Calculations on an O atom (neighbours In at 2.06 Å (which has 5 O), In at 2.09 Å (4 O), In at 2.14 Å (6 O); 3.53 Å from the defect) at an O vacancy (charge +2; the missing O was bonded to 3 In; nearest metals In at 2.5 Å, In at 2.6 Å, In at 2.9 Å, Ga at 3.1 Å and In at 3.2 Å) in amorphous InGaO_x (In/Ga = 3/1) (broadening of 1 eV, energy axis shifted so the ZnO peak matches experiment) with r2SCAN with half a core hole (remark: such values missed their lab check; a learned potential made the glass; includes a lasting rearrangement of the glass) yield an O K-edge XANES onset energy at σ = 0.25 Mb of 530.84 eV, a spectral centroid Ec of the oxygen K-edge absorption in the range 528 to 548 eV of 538.32 eV, an oxygen K-edge absorption peak energy (1st of 6 peaks) of 533.1 eV, an E_peak (O K-edge XAS, 2nd of 6 peaks) of 535.9 eV, an energy of the 3rd of 6 absorption maxima at the oxygen K edge of 538.5 eV and an O K-edge XAS peak position (4th of 6 peaks) of 541.0 eV.
With r2SCAN with a full core hole, we obtain for an O atom (neighbours Zn at 1.97 Å (which has 4 O), In at 2.10 Å (6 O), In at 2.27 Å (5 O), In at 2.45 Å (6 O)) in melt-quenched amorphous InGaZnO4 (quench rate 3 K/ps) (quenched structure 8, no defects, broadening of 1 eV, energy axis shifted so the ZnO peak matches experiment) (remark: such values missed their lab check; a learned potential made the glass) an O K-edge XANES onset energy at σ = 0.25 Mb of 531.57 eV, a spectral centroid Ec of the oxygen K-edge absorption in the range 528 to 548 eV of 538.22 eV, an oxygen K-edge absorption peak energy (1st of 4 peaks) of 533.4 eV, an E_peak (O K-edge XAS, 2nd of 4 peaks) of 536.5 eV, an energy of the 3rd of 4 absorption maxima at the oxygen K edge of 542.4 eV and an O K-edge XAS peak position (4th of 4 peaks) of 545.0 eV.
With LAK with a full core hole on r2SCAN geometries, we obtain for an O atom (neighbours Ga at 1.85 Å (which has 4 O), Ga at 1.92 Å (4 O), Ga at 1.96 Å (5 O); 2.21 Å from the defect) at an O vacancy (charge +2; the missing O was bonded to 3 Ga; nearest metals Ga at 2.0 Å, Ga at 2.2 Å, Ga at 2.4 Å, Zn at 3.1 Å and Ga at 3.1 Å) in amorphous GaZnO_x (Ga/Zn = 2/1) (broadening of 1 eV, energy axis shifted so the ZnO peak matches experiment) (remark: such values missed their lab check; a learned potential made the glass) an O K-edge XANES onset energy at σ = 0.25 Mb of 532.87 eV, a spectral centroid Ec of the oxygen K-edge absorption in the range 528 to 548 eV of 538.74 eV, an oxygen K-edge absorption peak energy (1st of 2 peaks) of 534.2 eV and an E_peak (O K-edge XAS, 2nd of 2 peaks) of 543.0 eV.
Calculations on an O atom (neighbours Ga at 1.79 Å (which has 4 O), Zn at 1.96 Å (4 O), Zn at 1.99 Å (4 O), Zn at 2.38 Å (5 O)) in amorphous Ga-Zn oxide (Ga:Zn = 5:1) (defect-free, quenched sample 6, 1 eV broadening, energy scale calibrated to ZnO's measured peak) with r2SCAN with a full core hole (remark: such values missed their lab check; a learned potential made the glass) yield an O K-edge XANES onset energy at σ = 0.25 Mb of 532.16 eV, a spectral centroid Ec of the oxygen K-edge absorption in the range 528 to 548 eV of 538.52 eV and an oxygen K-shell absorption peak energy Ep (only peak) of 535.1 eV.
Calculations on an O atom (neighbours Ga at 1.81 Å (which has 4 O), Zn at 1.95 Å (4 O), In at 2.05 Å (5 O)) in amorphous 1:1:2 indium-gallium-zinc oxide (quenched structure 6, no defects, broadening of 1 eV, energy axis shifted so the ZnO peak matches experiment) with r2SCAN with half a core hole (remark: such values missed their lab check; a learned potential made the glass) yield an O K-edge XANES onset energy at σ = 0.25 Mb of 531.76 eV, a spectral centroid Ec of the oxygen K-edge absorption in the range 528 to 548 eV of 539.32 eV, an oxygen K-edge absorption peak energy (1st of 3 peaks) of 533.2 eV, an E_peak (O K-edge XAS, 2nd of 3 peaks) of 537.7 eV and an energy of the 3rd of 3 absorption maxima at the oxygen K edge of 540.0 eV.
Calculations on an O atom (of a hydroxyl; neighbours Ga at 2.02 Å (which has 5 O), Ga at 2.06 Å (5 O), Zn at 2.06 Å (5 O); H at 0.985 Å; 0.98 Å from the defect) at interstitial H (charge +1; as a hydroxyl; nearest metals Ga at 2.6 Å, Zn at 2.6 Å, Ga at 2.6 Å, Ga at 2.9 Å and Ga at 3.3 Å) in amorphous 2:3:1 indium-gallium-zinc oxide (broadening of 1 eV, energy axis shifted so the ZnO peak matches experiment) with r2SCAN with a full core hole (remark: such values missed their lab check; a learned potential made the glass) yield an O K-edge XANES onset energy at σ = 0.25 Mb of 534.11 eV, a spectral centroid Ec of the oxygen K-edge absorption in the range 528 to 548 eV of 539.93 eV, an oxygen K-edge absorption peak energy (1st of 3 peaks) of 536.5 eV, an E_peak (O K-edge XAS, 2nd of 3 peaks) of 542.9 eV and an energy of the 3rd of 3 absorption maxima at the oxygen K edge of 546.7 eV.
With r2SCAN with half a core hole, we obtain for an O atom (neighbours Ga at 1.83 Å (which has 4 O), Zn at 1.90 Å (3 O), Zn at 1.96 Å (4 O)) in amorphous Ga-Zn oxide (Ga:Zn = 1:1) (defect-free, quenched sample 5, 1 eV broadening, energy scale calibrated to ZnO's measured peak) (remark: such values missed their lab check; a learned potential made the glass) an O K-edge XANES onset energy at σ = 0.25 Mb of 532.01 eV, a spectral centroid Ec of the oxygen K-edge absorption in the range 528 to 548 eV of 538.65 eV, an oxygen K-edge absorption peak energy (1st of 2 peaks) of 534.5 eV and an E_peak (O K-edge XAS, 2nd of 2 peaks) of 537.7 eV.
With LAK with a full core hole on r2SCAN geometries, we obtain for an O atom (neighbours Zn at 1.86 Å (which has 3 O), Ga at 1.87 Å (4 O), Ga at 1.97 Å (4 O); 2.21 Å from the defect) at an O vacancy (charge +2; the missing O was bonded to 1 Ga and 3 Zn; nearest metals Ga at 2.1 Å, Zn at 2.2 Å, Zn at 2.4 Å, Zn at 3.1 Å and Zn at 3.1 Å) in amorphous GaZnO_x (Ga/Zn = 1/2) (broadening of 1 eV, energy axis shifted so the ZnO peak matches experiment) (remark: such values missed their lab check; a learned potential made the glass) an O K-edge XANES onset energy at σ = 0.25 Mb of 532.21 eV, a spectral centroid Ec of the oxygen K-edge absorption in the range 528 to 548 eV of 538.68 eV, an oxygen K-edge absorption peak energy (1st of 3 peaks) of 533.8 eV, an E_peak (O K-edge XAS, 2nd of 3 peaks) of 535.6 eV and an energy of the 3rd of 3 absorption maxima at the oxygen K edge of 543.2 eV.